Computed values

Calculations on a defect pair of Cl substituting for O and La substituting for Zr (Cl(O)–La(Zr)) in monoclinic zirconia in P21/c (charge -1, spin 1/2, on the O site with 3 Zr at a mean 2.09 Å, about C1 symmetry, nucleus: Zr with 7 O at 2.05 to 2.28 Å, 5.57 Å from the atom with the most spin) with r2SCAN on HSE06 geometries (remark: hardly checked against measurements for such a metal; much of the isotropic part may be the PAW potential's error; the isotropic part is numerically unsure by about 3 MHz; the orbital term is left out, and may be large; the isotropic part lacks core polarization; in a test radical the isotropic part was over 25% off the all-electron value) yield an isotropic component of the ⁹¹Zr hyperfine tensor of -4.42 MHz.
Calculations on Al on Zr's site next to Ti on Hf's site in HfZrO4 in Pc (polar orthorhombic phase, Hf and Zr in alternate (001) planes, charge 0, spin 1/2, about C1 symmetry, nucleus: Zr with 7 O at 2.03 to 2.30 Å, 3.69 Å from the atom with the most spin) with HSE06 (remark: a lower, rearranged state exists; the isotropic part is numerically unsure by about 3 MHz; the isotropic part lacks core polarization) yield an isotropic component of the ⁹¹Zr hyperfine tensor of 2.00 MHz.